optB88-vdW on rev-vdW-DF2 geometries gives an ordered monolayer of the carboxylic acid C3H6O2 (R-COOH → RCOO* + ½ H2, R = ethyl) on Co(0001) (clean surface) (4.76 molecules/nm², 1 per cell) (remark: not checked against measurements; noisy by about 0.05 eV) a substrate work function before coating of 5.24 eV.
rev-vdW-DF2//r²SCAN+rVV10 gives the reaction [C6H5S]* + HfCl4 → Cl* + [C6H5S]HfCl3 at a full inhibitor layer of benzenethiol (bound by PhSH + OH* → C6H5S* + H2O; 4.2 per nm²) on amorphous HfO2 with 6.7 OH/nm² (in-plane cell area 1.19 nm²) (remark: not checked against measurements; one patch of a glass that a learned potential made; other bonds change too) a TS energy relative to separated reactants of 0.33 eV, an energy barrier with respect to the adsorbed state of 0.62 eV and a reaction energy including product desorption, relative to the separated reactants of 0.16 eV.
HISS gives O-deficient site (V_O) with added Cl close to the a-HfO2/a-In2O3 interface (z = 0.6 Å into amorphous In2O3, with z = 0 at interface 1) (remark: one site in one model; a lower structure may be missing; not checked against measurements) a binding energy of Cl relative to a free Cl atom (positive if bound), Fermi level at the VBM of amorphous In2O3 of 0.00 eV and a binding energy with respect to atomic Cl (positive = exothermic binding) at E_F = E_V + E_g/2 of amorphous In2O3 of 1.48 eV.
PBE0-D3(BJ)//ωB97X-D3(BJ) predicts that the gas-phase dissociative electron attachment e⁻ + AlH2(OH2) → AlH(OH2) + H⁻ (remark: not checked against measurements; a structure keeps a stray imaginary mode) has a thermodynamic threshold energy at 0 K of 1.75 eV.
RPBE//r²SCAN+rVV10 predicts that the etch step (*Si)(*SiH)2SiH + H2(g) → (*SiH)2SiH2 + *SiH (H2 breaking the Si-Si back bond) on Si(110), with one H on each top Si atom (1.25 nm² cell) (remark: not checked against measurements) has an energy change on adsorption of the intact reactant (negative if bound) of 0.01 eV and an energy of the product state with respect to the non-interacting reactants of 0.53 eV.
DFT (r2SCAN) gives a free-standing (111) nanofilm (thickness 1.09 nm) of RuSi in Pm-3m (13-layer slab, Si-terminated on both sides) (remark: this method missed its lab check on elements' work functions) an electron work function of 5.19 eV.
PBE0-D3(BJ) on r²SCAN+rVV10 geometries gives one triplet O2 molecule in PSG with a 1:8 P:Si atomic ratio (modeled as Si32P4O74) (guest in the most stable position of one cell, its centre 3.09 Å from the nearest atom of the empty glass, nearest guest–host pair O–O at 3.09 Å) (remark: not checked against measurements; the glass is a bond-switching model; the search can miss sites where the gas takes an electron or reacts) an incorporation energy relative to the isolated gas species (negative if bound) of -0.22 eV.
DFT (r2SCAN) predicts that an O atom (bonded to 3 Ga; 3.62 Å from the defect) at an O vacancy holding one H (charge +1; as H on metal; the missing O was bonded to 3 Ga; nearest metals Ga at 1.8 Å, Ga at 2.0 Å, Ga at 2.0 Å, Zn at 3.2 Å and Ga at 3.4 Å) in amorphous Ga-Zn oxide (Ga:Zn = 5:1) (remark: such values missed their lab check; a learned potential made the glass; includes a lasting rearrangement of the glass) has a ¹⁷O C_Q of 4.12 MHz and an EFG asymmetry parameter η of 0.63.